crystal  symmetry  case  theory  remark  result
Nb5Ga intermetallic  Cmmm, No. 65  -  r²SCAN  -  D(E) averaged from about 0.2 eV below to about 0.2 eV above EF 0.842 states/eV per atom
TiTa2C2 (titanium tantalum carbide)  Immm, No. 71  -  HSE  -  E_form -0.79 eV atom⁻¹
ZrSiC2  P3m1  at 7.5 GPa  LDA  -  average volume per atom 12.3 A^3/atom
Al2InP2As  P3m1, No. 156  under biaxial strain of +4.5% in the (10-10) plane  PET-MAD-S 1.6 (machine-learned potential)  -  average volume per atom 24.4 A^3/atom
CdZn3S3Se  R3m  -  r²SCAN  -  calculated min. direct gap 2.003 eV
Ta4Nb3Ti intermetallic  P4/mmm, No. 123  -  r²SCAN  -  D(E) averaged from about 0.2 eV below to about 0.2 eV above EF 1.536 states/eV per atom
FeYB2O6  R-3, No. 148  -  GGA-PBEsol  not the ground state  elastic stiffness coefficient c33 187.8 GPa; elastic stiffness coefficient c44 64.27 GPa; maximum site-projected spin moment 3.982 Bohr magnetons; Poisson's ratio from the Hill-averaged bulk and shear moduli 0.320; polycrystalline P-wave velocity 7.715 km/s; vt (polycrystal) 3.972 km/s
NiWP2 (nickel tungsten phosphide)  P6_3/mmc, No. 194  -  r²SCAN  -  E_form -0.51 eV atom⁻¹